Simulation summary

DFT (r2SCAN) predicts that Sr₂ZnSiS₅ (space group #62) has an E_form of -1.52 eV per atom.
DFT (r2SCAN) predicts that Hf4Ni5Sn4 (space group P-43m) has a shear modulus G of 75 GPa and a Young's modulus of elasticity of 193 GPa.